Simulation summary

Rb6Fe6SnSi17O48 (space group P1) was studied in r²SCAN+U, where its calculated band gap equals 3.2 eV. CoLi2O2 (space group P-3m1) was studied in r²SCAN+U+rVV10, where its calculated direct gap Eg^dir equals 3.34 eV. Within r²SCAN+rVV10, BeMgTe2 (space group Pmc21) is found to have a ΔHf of -0.7 eV per atom. Within r²SCAN+rVV10, SrSn2S3 (space group Imm2) is found to have an average volume per atom of 26 A^3/atom. Ga3Ni4Zn (space group Cmmm) was studied in r2SCAN, where its bulk elastic modulus equals 174 GPa. Within r2SCAN, Ag15Cd4O20 (space group R3c) is found to have a ΔHf of -0.4 eV per atom. ScSi (space group I41/amd) was studied in r2SCAN, where its shear modulus G equals 73 GPa and its modulus of elasticity equals 179 GPa. Sc2WO6 (space group P42/mnm) was studied in r2SCAN, where its shear modulus G equals 94 GPa and its modulus of elasticity equals 244 GPa. Within r²SCAN+U, Ni2O8Te3 (space group C2/c) is found to have a shear modulus G of 38 GPa and a modulus of elasticity of 94 GPa. Within r2SCAN, the (100) facet of BaGa2Nb2O12Sr3 (space group P4/nmm) is found to have an E_surf of 1.4 J m⁻². BaLa3Ru7IrB8 (space group P-1) was studied in r2SCAN, where its total magnetic moment per atom equals 0.0 μB per atom. AlGa4La2LuO12 (space group Ibca) was studied in HSE06, where its calculated band gap equals 5.2 eV. Within r2SCAN, AuTaO2F2 (space group Cmmm) is found to have a calculated band gap of 0.5 eV. Within HSEsol, NScTa (space group P4/nmm) is found to have a calculated band gap of 0.0 eV. Co6Lu5Ni5 (space group Imm2) was studied in r2SCAN, where its average volume per atom equals 14 A^3/atom. Within r²SCAN+rVV10, CdGe3Se4 (space group R3m) is found to have a bulk elastic modulus of 47 GPa. Ba3PtSe (space group P3m1) was studied in r²SCAN+rVV10 (remark: the magnetic order is undecided), where its total magnetic moment per atom equals 0.0 μB per atom. Within PBEsol, C2Hf3Sb2 (space group P-3m1) is found to have a total magnetic moment per atom of 0.0 μB per atom. Within r2SCAN, B2MgO4 (space group R-3) is found to have a total magnetic moment per atom of 0.0 μB per atom. Within HSE06, As3BaKMg3 (space group P4/nmm) is found to have a calculated direct gap Eg^dir of 1.63 eV. The (013) facet of AgAsCs2Te4 (space group Fddd) was studied in r²SCAN+rVV10, where its E_surf equals 0.2 J m⁻². Eu2H6Ru (space group Fm-3m) was studied in HSE06, where its calculated band gap equals 1.8 eV. The (11-3) facet of Fe2Pd7 (space group C2/m) was studied in r2SCAN, where its E_surf equals 1.6 J m⁻². Within RPBE, the (105) surface of GaSnBi (space group I4mm) is found to have an E_surf of 0.2 J m⁻². The (01-18) facet of CaGeO6SrTi (space group R3) was studied in r2SCAN, where its E_surf equals 1.2 J m⁻². Within r²SCAN+U ΔSCF, scaled to measurement, Ca3CuLi8N12P3Sr3 (space group P21) is found to have a predicted lowest Ce³⁺ 4f → 5d excitation energy of 1.72 eV. The (0001) facet of Cr2Tc2Ti3 (space group R-3m) was studied in r2SCAN, where its E_surf equals 2.4 J m⁻². C3N6Y2 (space group C2/m) was studied in r2SCAN, where its electronic contribution to the dielectric constant from r2SCAN equals 4.21. A neutral N vacancy in rock-salt CrN (space group Fm-3m) was studied in r2SCAN, where its change in net spin moment caused by a single vacancy equals 0.37 μ_B. Within a search for hops corrected in HSE06 (with a learned potential, which alone relaxed some or all structures), MgSc2Se4 (space group Imma) (ion: Mg, by: vacancy, directions: 1) is found to have a HSE06 migration energy for vacancy-mediated Mg diffusion along the most favorable pathway of 0.67 eV. Within r2SCAN, the (131) facet of Ni2Pt (space group Cmcm) is found to have an energy of oxygen adsorption with the regularized-restored SCAN (r²SCAN) functional of 0.23 eV. BeGeN2 (space group Pna21) was studied in derived from a search for surface states (r²SCAN) (remark: may differ on a face or cut of like energy), where its bulk bandgap retention at the surface with a semilocal functional equals 73 %.